DFT results

With GGA-PBEsol, we obtain for silicon monophosphide [No. 225] an E_f of -0.07 eV atom⁻¹. Experimentally, SiP (Cmc21) has a formation enthalpy of -61.9 kJ/mol (298 K).
With rev-vdW-DF2, we obtain for lead bromide chloride [No. 156] an E_f of -1.08 eV atom⁻¹.
With r2SCAN+rVV10, we obtain for Al2SnO(BO3)2 [No. 148] an E_f of -2.62 eV atom⁻¹.
Calculations on cubic perovskite ThTaN3 with r2SCAN+rVV10 yield an E_f of -1.56 eV atom⁻¹.
With r²SCAN, we obtain for Zr2N2S [P-3m1] an E_f of -1.97 eV atom⁻¹.
Calculations on KNa2PO4 [P21/m] with r2SCAN+rVV10 yield an E_f of -2.41 eV atom⁻¹.
Calculations on the mercury gallium tin fluoride Hg3GaSn2F9 [No. 2] with r²SCAN yield an E_f of -2.06 eV atom⁻¹.
With r²SCAN, we obtain for BaMg2Ag4Si2 [P4/mmm] an E_f of -0.24 eV atom⁻¹.
With r²SCAN, we obtain for the sodium nickel phosphide NaNiP3 [No. 65] (spin-unpolarized) an E_f of -0.27 eV atom⁻¹.
Calculations on Si3P2 [No. 12] with r²SCAN yield an E_f of -0.11 eV atom⁻¹.
Calculations on the strontium silver antimonide SrAg4Sb2 [No. 166] with r2SCAN+rVV10 yield an E_f of -0.36 eV atom⁻¹.
With r2SCAN+rVV10, we obtain for the barium manganese cadmium arsenide Ba2MnCd3As4 [No. 11] an E_f of -0.83 eV atom⁻¹.
With r2SCAN+rVV10, we obtain for Rb2I2ClF3 [No. 6] an E_f of -1.81 eV atom⁻¹.
With rev-vdW-DF2, we obtain for IrI3F2 [C2/m] an E_f of -0.70 eV atom⁻¹.
Calculations on Ba3HfS5 [P4/mmm] with r2SCAN+rVV10 yield an E_f of -2.27 eV atom⁻¹.
Calculations on potassium bismuth disulfide [No. 14] with r2SCAN+rVV10 yield an E_f of -0.91 eV atom⁻¹.
Calculations on the Sc-Be compound ScBe12 [No. 139] with r²SCAN yield an E_f of -0.13 eV atom⁻¹.
With r2SCAN+rVV10, we obtain for the Li-Ir-Pt compound Li2IrPt [No. 25] an E_f of -0.38 eV atom⁻¹.
With r2SCAN+rVV10, we obtain for Ti2O3(SO4) [F222] an E_f of -2.54 eV atom⁻¹.
Calculations on Ga7As5Se2Br2 [Imm2] with r2SCAN+rVV10 yield an E_f of -0.58 eV atom⁻¹.
With r2SCAN+rVV10, we obtain for Li3AlAs2 [Ibam] an E_f of -0.75 eV atom⁻¹.
With HSE06+D3, we obtain for potassium tricyanomethide [No. 155] an E_f of 0.16 eV atom⁻¹.
Calculations on Ba3Ti3O6(BO3)2 [P31m] with r²SCAN yield an E_f of -3.22 eV atom⁻¹.
With r²SCAN, we obtain for HoScB4 [P6/mmm] an E_f of -0.78 eV atom⁻¹.